First-principles data

[HSE06 hybrid DFT] H_i point defect near the interface of a-HfO2 on a-InGa3Zn2O8, host a-InGa3Zn2O8, depth from interface 1: 1.4 Å, bonded neighbors: 1 O at q = +1, 1 In and 1 Zn at q = -1 (remark: one site in one model; a metastable level; includes a wider rearrangement of the stack; this method missed its lab check; includes rebonding): optical (vertical) transition level ε_opt(0→-1) with respect to the valence band maximum of amorphous InGa3Zn2O8 = 3.85 eV, reorganization energy in the final charge state, q = 0 → -1 = 2.23 eV, optical (vertical) transition level ε_opt(-1→0) with respect to the valence band maximum of amorphous InGa3Zn2O8 = 0.41 eV, reorganization energy in the final charge state, q = -1 → 0 = 1.21 eV, mass-weighted distortion ΔQ (0/-1) = 12.0 amu^½ Å